When a surface Al atom (bonded to 5 O; 1.5 Å below the adsorbate-free surface's top heavy atom) beside reacted BCl3 (split into BCl2 (on Al and O) and Cl (on Al)) on clean α-Al2O3(0001) surface (coverage = 0.73/nm2) is calculated with HSE06 ΔSCF on r²SCAN+rVV10 geometries (remark: its lab check passed, but had no case like this; its calibration, in a metal, may not carry over; other products may be lower), the Al 2p3/2 core-electron binding energy (CEBE) from the adsorbate-free substrate's vacuum level on a scale anchored to one measured line is 78.88 eV.